Crystal & Space group & System & experiment & Method & Result \\
\hline
HgSe & I4/mmm & - & HgSe (zincblende, F-43m): density = 8.24 g/cm³ (calculated from unit cell) & DFT-PBEsol & mass per unit volume 10.07 g/cc; average nearest-neighbor distance 2.803 Å; a-axis lattice constant 3.965 Å; c lattice constant 11.72 Å; mean distance d$_{avg}$ of the 6 nearest atoms from the Hg site 2.852 Å \\
sodium chromium hafnium telluride (NaCrHfTe$_{4}$) & Cm, #8 & spins alternating (010) planes & - & DFT (r2SCAN) & mass per unit volume 5.772 g/cc; average nearest-neighbor distance 2.856 Å \\
Mo2 Pt2 Se7 Te1 & P3m1, #156 & - & - & rev-vdW-DF2 & mass per unit volume 8.001 g/cc; average nearest-neighbor distance 2.564 Å; a-axis lattice constant 3.594 Å; c lattice constant 23.42 Å; mean distance d$_{avg}$ of the 6 nearest atoms from the Mo site 2.595 Å \\
Ga5 S1 Sb3 & P6$_{3}$/mcm, #193 & - & - & DFT (r2SCAN) & mass per unit volume 6.125 g/cc; average nearest-neighbor distance 2.783 Å; a-axis lattice constant 8.106 Å; c lattice constant 7.107 Å; average first-shell bond length around the Ga site 3.006 Å \\